Simulation summary

At the SevenNet-0+D3(BJ) (machine-learned potential) level, CdTl4P4Se (R3m, #160) (uniaxially strained by +2.4% along [1-100]) shows a mean atomic volume of 28 Å^3/atom.